Calculated properties

When the band of the wag of SiH2 bonded to Cl and Ge (one mode per cell) at the reacting site after the step SiH3Cl(g) → SiH2Cl* + H* (at neighbouring atoms of two dimers in one row (bare Si and bare Ge)) on bare Si(001)-2×1 (2.4 nm² supercell) is calculated with rev-vdW-DF2 (remark: not checked against measurements; the product may have lower forms), the per-cell infrared absorption intensity for light polarized normal to the surface is 96 km/mol.
When the band of the rock of CH3 bonded to C (mixed with the N-C stretch of CH2 bonded to C and N; C-C stretch of CH3 bonded to C; the lower in wavenumber of 2 such; one mode per cell) at the reacting site before the step O-H* + (O)2Hf(NEtMe)2* → (O)3Hf(NEtMe)* + HNEtMe (earlier: Hf(NEtMe)4 binds at O-H and loses NEtMe as HNEtMe, then the grafted group loses NEtMe as HNEtMe to another O-H) on amorphous SiO2 with 4.1 OH per nm² (1.5 nm² cell) is calculated with DFT-PBEsol (remark: not checked against measurements; one small patch, and a learned potential made the glass; rough, from few k-points), the integrated IR absorption intensity per cell, summed over both in-plane polarisations is 3.6 km/mol.
We ran r2SCAN+rVV10 on the band of the symmetric Ti-O stretch of O bonded to three Ti (the higher in wavenumber of 2 such; one mode per cell) on TiN(111), with a full layer of O in the places of the next N (0.9 nm² supercell) (remark: not checked against measurements; an idealized termination) and found that its per-cell infrared absorption intensity for light polarized normal to the surface is 140 km/mol.
We ran rev-vdW-DF2 on the band of the skeletal bend at C bonded to O, two Ru and W (mixed with the skeletal bend at C bonded to O and W; skeletal bend at W bonded to five C and four Ru; the highest in wavenumber of 3 such; one mode per cell) at the reacting site before the step W(CO)5* → W(CO)4* + CO* (earlier: W(CO)6 dissociates at its bond to CO) on clean Ru(0001) (1.0 nm² supercell) (remark: not checked against measurements) and found that its per-cell infrared absorption intensity for light polarized normal to the surface is 19 km/mol.
When the band of the antisymmetric N-H stretch of NH2 bonded to Si (the lower in wavenumber of 2 such; one mode per cell) at the reacting site before the step N-H* + SiMe3(NMe2) → N-SiMe3* + HNMe2 on a-Si₃N₄ surface (4.3 NH₂ nm⁻², 4.3 NH nm⁻²) (1.2 nm² supercell) is calculated with DFT-PBEsol (remark: not checked against measurements; one small patch, and a learned potential made the glass), the per-cell infrared absorption intensity for light polarized normal to the surface is 1.0 km/mol.
When the band of the Ir-O stretch of O bonded to C and Ir (one mode per cell) at the reacting site before the step OMe* + H* → MeOH (earlier: MeOH dissociates at a bond to H) on clean Ir(111) (1.0 nm² supercell) is calculated with rev-vdW-DF2 (remark: not checked against measurements), the per-cell infrared absorption intensity for light polarized normal to the surface is 12 km/mol.
We ran DFT-PBEsol on the band of the W-F stretch of F bonded to Hf and W (mixed with the Hf-F stretch of F bonded to Hf and W; skeletal bend at W bonded to five F and two O; one mode per cell) at the reacting site after the step O-H* + WF6 → O-WF5* + HF on (1̄11) facet of monoclinic HfO₂ hydroxylated to 2.3 terminal and 2.3 bridging OH sites per nm² (1.3 nm² supercell) (remark: not checked against measurements; other bonds also changed, which the equation doesn't show; the product may have lower forms) and found that its per-cell infrared absorption intensity for light polarized normal to the surface is 3.0 km/mol.
When the band of the bend of SiH bonded to three Si (2 modes per cell) at the reacting site before the step Cl* + H* → HCl(g) (at neighbouring atoms of two dimers in one row (Si-Cl and Si-H)) on otherwise clean Si0.75Ge0.25(001)-2×1 (2.4 nm² supercell) is calculated with r2SCAN+rVV10 (remark: not checked against measurements), the per-cell infrared absorption intensity for light polarized normal to the surface is 0.0 km/mol.
We ran rev-vdW-DF2 on the band of the antisymmetric La-O stretch of O bonded to three La and Si (2 modes per cell) at the reacting site after the step SiMe3(NMe2) → SiMe3* + NMe2* on clean (0001) facet of hexagonal La₂O₃ (1.2 nm² supercell) (remark: not checked against measurements; the product may have lower forms; less sure, as it couples to atoms that were held) and found that its per-cell infrared absorption intensity for light polarized normal to the surface is 0.7 km/mol.
When the band of the bend of OH bonded to Ga and Hf (the lower in wavenumber of 2 such; one mode per cell) at the reacting site after the step O-H* + HfCl4 → O-HfCl3* + HCl on amorphous InGaZnO₄ surface with 6.9 OH groups per nm² (1.2 nm² supercell) is calculated with DFT-PBEsol (remark: not checked against measurements; one small patch, and a learned potential made the glass; the product may have lower forms; rough, from few k-points), the integrated IR absorption intensity per cell, summed over both in-plane polarisations is 78 km/mol.
We ran r2SCAN+rVV10 on the band of the Mo-O stretch of O bonded to Al and Mo (one mode per cell) at the reacting site after the step O-MoCl4* + H2O → O-MoCl3(OH)* + HCl (earlier: MoCl5 binds at O-H and loses Cl as HCl) on hydroxylated α-Al₂O₃(0001) surface with 15.3 bridging OH groups per nm² (1.4 nm² supercell) (remark: not checked against measurements; the product may have lower forms) and found that its per-cell infrared absorption intensity for light polarized normal to the surface is 130 km/mol.
When the band of the scissor of CH2 bonded to C and S (one mode per cell) at the reacting site after the step EtSH → SEt* + H* (EtSH dissociates at a bond to H) on clean Co(0001) (0.8 nm² supercell) is calculated with DFT-PBEsol (remark: not checked against measurements; the product may have lower forms), the per-cell infrared absorption intensity for light polarized normal to the surface is 0.9 km/mol.